Compound	Symmetry	System	Theory	Remark	Result	lab value
Mg$_{3}$PtPd$_{2}$	#123	Li atom occupying a Pd lattice site, 5.56% Li substitution	r2SCAN	-	a 3.027 Å; c 10.24 Å; mean distance between the dopant and its 12 nearest neighbours 2.863 Å; per-atom volume change ΔV/V$_{0}$ 0.413 %	-
cristobalite silicon dioxide(101)	#92	8.2 Å slab	r2SCAN+D4	-	surface energy γ 1.27 J/m²	SiO2 (amorphous): mean surface energy = 0.26 J/m² (296 K, total surface energy (enthalpy), heat of solution)
PdZrAs2	P4/nmm	(100) surface, 9.7 Å film	r2SCAN+D3(BJ)	-	DOS within ~0.2 eV of E$_{F}$ 0.524 states/eV per atom	-
BaSi4O9	P-6c2	Pb substituting for Si (4-fold site), 1 in 8	r2SCAN+rVV10	-	calculated maximum bandgap in the neighbourhood of the Fermi energy 2.769 eV; calculated energy gap between occupied and unoccupied states 2.769 eV	-
Mg6YAg4	P-6m2	-	rev-vdW-DF2	-	DOS within ~0.4 eV of E$_{F}$ 0.443 states/eV per atom	-
Sc$_{3}$CuZnCd$_{2}$Si$_{2}$	#38	-	PBEsol	-	reflectivity R(λ = 589 nm) 55.44 %; n(589 nm) 3.764; optical constant k at λ = 589 nm 3.331; n(193 nm) 1.051; optical constant k at λ = 193 nm 2.325	-
Ir$_{2}$Ni$_{5}$Ga	#69	Al atom occupying a Ga lattice site, 1 out of 4	PBEsol	-	substitutional energy -0.59 eV	-
YZrZn2	P4/mmm	(110) surface, 9.6 Å film	HISS	-	calculated VBM–CBM gap 0.00 eV	-
HfZr5C5	P-1	neutral Zr vacancy (site 3 of 3), 33-atom cell, from the pure elements	r2SCAN+SOC	doubtful: it includes the strain energy of another functional's geometry	E$_{form}$ 6.50 eV	-
FeCoZn	#107	-	PBEsol	-	incompressibility 163 GPa	-
Sc$_{5}$SbSe$_{5}$(100)	#12	11.5 Å slab	TM	doubtful: it includes the strain energy of another functional's geometry	surface energy γ 1.44 J/m²	-
Y$_{2}$CuAs$_{2}$(11$\bar{2}$0)	#194	8.1 Å slab	LDA (VWN)	doubtful: it includes the strain energy of another functional's geometry	surface energy γ 1.58 J/m²	-
V$_{7}$Ru	#139	-	PET-OMat-S (machine-learned potential)	-	volume per atom 13.4 Å³ per atom	-
CdIn$_{2}$O$_{4}$ (cadmium indium oxide)	#141	-	revPBE0	-	calculated maximum bandgap in the neighbourhood of the Fermi energy 3.265 eV; calculated energy gap between occupied and unoccupied states 3.265 eV	-
TiBi$_{2}$(100)	#70	7.2 Å slab	HSE06	-	DOS within ~0.2 eV of E$_{F}$ 0.460 states/eV per atom	-
Hf$_{4}$ZrC$_{2}$N$_{3}$	#107	-	r2SCAN	-	a 3.243 Å; c 22.96 Å; density 11.98 g/cm³; ⟨d$_{NN}$⟩ 2.250 Å; minimum atomic pair distance r$_{min}$ 2.216 Å	-
BaNiGa2	Cmcm	Ag substituting for Ni, 1 in 8	r2SCAN+rVV10	-	DOS within ~0.4 eV of E$_{F}$ 0.529 states/eV per atom	-
Ga$_{3}$AlBAs$_{5}$(010)	#8	5.8 Å slab	HSE06	-	⟨d$_{NN}$⟩ 2.290 Å; film thickness t from the outermost nuclear positions 4.504 Å; minimum atomic pair distance r$_{min}$ 2.036 Å	-
Ti$_{5}$NbC$_{3}$N$_{3}$	#156	-	HSE06	-	DOS within ~0.4 eV of E$_{F}$ 0.278 states/eV per atom	-
Sc$_{3}$O	#182	neutral N interstitial, 24-atom supercell	r2SCAN	-	DOS within ~0.4 eV of E$_{F}$ 1.044 states/eV per atom	-
BaSi$_{2}$ (barium silicide)	#191	W atom occupying a Si lattice site, 1 out of 24	HSE06	doubtful: it includes the strain energy of another functional's geometry	substitutional energy 1.68 eV	-
ordered Ta$_{0.5}$Nb$_{0.5}$MoCo$_{5}$Al	#44	-	HSE06	-	DOS within ~0.4 eV of E$_{F}$ 0.497 states/eV per atom; E$_{mix}$ (ref. TaMoCo$_{5}$Al and NbMoCo$_{5}$Al, both Amm2) 0.122 meV atom⁻¹	-
MgC$_{2}$ (magnesium dicarbide)	#136	Mo atom occupying a Mg lattice site, 1 out of 16	HSE06	doubtful	calculated maximum bandgap in the neighbourhood of the Fermi energy 1.574 eV	-
Mg$_{14}$GaSn	#187	neutral native Mg interstitial, supercell size: 32 atoms, reference: pure elements	PBEsol	doubtful: a label or description may not fit the structure that was computed	E$_{form}$ 1.36 eV	-